When a 2D sheet of InSiTe3 (space group No. 162) (3 layers) is calculated with r²SCAN+D4, the hole effective mass mh* harmonically averaged over directions is 0.315 mₑ.
When Cd3Se2Te (space group No. 9) is calculated with HSE06 hybrid DFT, the a is 13.32 Å, the lattice parameter b is 7.697 Å, the cell length c is 8.503 Å, the mass density is 5.561 g cm⁻³, the mean NN distance is 2.688 Å and the lattice parameter β (conventional cell) is 121.4 degrees.
We ran SevenNet-0 (machine-learned potential) on potassium hexafluoroiridate(V) (space group No. 166) and found that its K0 is 17 GPa.
We ran r2SCAN meta-GGA on a neutral vacant Si site (Va_Si) (10-fold site) in HfTiV8Si6 (space group No. 5) (32-atom cell) and found that its average nearest-neighbor outward relaxation at the defect site is -0.060 Å and its largest host-atom relaxation distance is 0.091 Å.
We ran HISS on a 2D sheet of bismuth sulfobromide (space group No. 11) (1 layer) and found that its ionisation energy is 7.4 eV.
When HfZn3Ga3 (space group No. 166) is calculated with SevenNet-0 (machine-learned potential), the shear modulus (VRH average) is 29.12 GPa, the Hill-averaged Young's modulus is 77.38 GPa, the C11 is 132.2 GPa, the C12 is 64.13 GPa, the C13 is 48.27 GPa and the C33 is 101.6 GPa.
When the Sc2CrH6(1 1 1) surface (space group No. 225) (3.7 Å film) is calculated with DFT (PBEsol), the E_vac − E_CBM is 2.4 eV.
We ran DFT (PBEsol) on a (0001) thin film of Au2In3 (about 13 Å thick, with Sn for the outermost In) and found that its D(E) averaged from about 0.2 eV below to about 0.2 eV above EF is 0.507 states/eV per atom.
When a neutral Ta-on-W antisite (TaW) in TaWS4 (space group No. 59) (24-atom cell) is calculated with rev-vdW-DF2, the D(E) averaged from about 0.4 eV below to about 0.4 eV above EF is 0.496 states/eV per atom.
When the MgV4AlC2(11-20) surface (space group No. 187) (5.8 Å film) is calculated with DFT (PBEsol), the work function is 3.7 eV.
When the YRuSb2(1 0 1) surface (space group No. 129) (11.8 Å film) is calculated with HSE06 hybrid DFT, the calculated energy gap is 0.0 eV.
We ran HSE06 hybrid DFT on the (010) surface of La2RhSn4 (space group Amm2) (9.2 Å film) and found that its work function is 3.5 eV.
When Sc6Sn2Si (space group No. 189) is calculated with DFT-LDA (remark: doubtful: it includes the strain energy of another functional's geometry), the formation energy per atom is -0.6 eV/atom.
We ran DFT (PBEsol) on a neutral vacant Co site (VCo) in Ti2Co2Ni2GaAl (space group No. 115) (32-atom cell, from the pure elements) and found that its formation enthalpy is 0.9 eV.
We ran DFT (PBEsol) on a neutral vacant Hf site (VHf) (site 1 of 2) in TiHf2NbO8 (space group No. 1) (36-atom cell) and found that its average nearest-neighbor outward relaxation at the defect site is 0.179 Å and its largest host-atom relaxation distance is 0.336 Å.
When an Ag atom occupying an In lattice site (AgIn) in LaZnIn (space group No. 186) (1 in 8) is calculated with optB88-vdW (remark: doubtful: it includes the strain energy of another functional's geometry), the substitution energy is 0.8 eV.
We ran N12-SX on Li2TaNbO6 (space group No. 146) and found that its calculated max. energy gap near EF is 5.264 eV and its calculated E_gap (HOMO-LUMO) is 5.264 eV.
We ran r2SCAN meta-GGA on Ti2BN (space group No. 63) and found that its formation energy per atom is -1.5 eV/atom.
When Yb2Pd3Ir (space group No. 166) is calculated with SevenNet-l3i5 (machine-learned potential), the ΘD (elastic) is 223.9 K.
When the MnFe5Ni4(1 1 0) surface (space group No. 99) (5.2 Å film) is calculated with HSE06 hybrid DFT (remark: doubtful: the run may have ended in a false, metastable or unconverged electronic or spin state), the D(E) averaged from about 0.2 eV below to about 0.2 eV above EF is 0.233 states/eV per atom and the spin polarization near EF is -24.27 %.
We ran r²SCAN+rVV10 on In4GeS3 (space group No. 59) and found that its D(E) averaged from about 0.4 eV below to about 0.4 eV above EF is 0.226 states/eV per atom.
We ran HSE06 hybrid DFT on the Co3PdNi2(11-20) surface (space group No. 187) (7.6 Å film) (remark: doubtful: the run may have ended in a false, metastable or unconverged electronic or spin state) and found that its maximum local spin moment is 2.306 μ_B.
We ran DFT (PBEsol) on a neutral S-on-Br antisite in a sheet of ZrS2Br2 (30-atom cell) (remark: doubtful) and found that its ionisation energy is 6.0 eV.
When a neutral P-on-Al antisite (site 1 of 2) in Ga5Al2P7 (space group Cm) (42-atom cell, from the pure elements) is calculated with HSE06 hybrid DFT (remark: doubtful: it includes the strain energy of another functional's geometry), the formation enthalpy is 3.7 eV.